Within PW91, Co2 Fe3 Ni1 in P-3m1 is found to have a net moment of 2.07 μB per atom.
3R-copper aluminum oxide was studied in r2SCAN, where its mean electron mass equals 0.71 electron masses.
Within PBE, rutile ZnF2 in P42/mnm (+1.5% shear strain between [001] and [100]) (remark: without LO-TO splitting) is found to have a top optical phonon of 480 cm⁻¹. Measurements on unstrained ZnF2 (rutile, P42/mnm) find a highest zone-centre phonon of 522 cm⁻¹ (B2g Raman).
Within PET-OMAD-S (machine-learned potential), ordered Mg0.75Cd0.25F2 in Cmmm (uniaxial strain ε = +4.5% along [100]) is found to have a volume of 12.4 Å³ per atom.